## O-vacancy defect in a-InGaZnO4 cooled at 3 K ps⁻¹, EF − E_CBM = 0, Δμ = 0 with respect to ½O2
HISS results
remark: a learned potential made the glass; not checked against measurements
site-to-site standard deviation of the formation energy in charge state +2: 0.84 eV

## F on O's site in amorphous In-Ga-Zn oxide (In:Ga:Zn = 4:1:1), Fermi level at the conduction band minimum, against ½F2 and ½O2
DD-PBE0 results
remark: a learned potential made the glass; not checked against measurements; the sites that gave a value needn't be typical; some sites trap no further electrons; some of its traps are shallow in r2SCAN, and may ionise in a larger cell
site-to-site standard deviation of the formation energy in charge state -1: 0.75 eV

## a-In2O3 with interstitial H, EF − E_CBM = 0, Δμ = 0 with respect to ½H2
HSE06 (relaxed in HSE06) results
remark: a learned potential made the glass; not checked against measurements
site-to-site standard deviation of the formation energy in charge state +1: 0.24 eV
standard deviation of E_form across sites for q = -1 (only the hydride included at q = -1): 0.29 eV

## V_OH defect (one H inside an O vacancy) in a-In-Ga-Zn-O with In:Ga:Zn = 4:2:3, EF − E_CBM = 0, vs. ½O2 and ½H2
HSE06 (relaxed in HSE06) results
remark: a learned potential made the glass; not checked against measurements
site-to-site standard deviation of the formation energy in charge state +1: 0.29 eV

## Cl-doped amorphous In-Ga-O (one Cl_O, In:Ga = 1:1), EF − E_CBM = 0, vs. ½Cl2 and ½O2
HSE06 results
remark: a learned potential made the glass; not checked against measurements; some of its traps are shallow in r2SCAN, and may ionise in a larger cell
site-to-site standard deviation of the formation energy in charge state -1: 0.54 eV

## interstitial O in amorphous In-Ga-Zn oxide (In:Ga:Zn = 5:1:3), Fermi level at the conduction band minimum, against ½O2
HISS results
remark: a learned potential made the glass; not checked against measurements, and a related check on crystals missed
site-to-site standard deviation of the formation energy in charge state 0: 0.22 eV
site-to-site standard deviation of the formation energy in charge state -2: 0.45 eV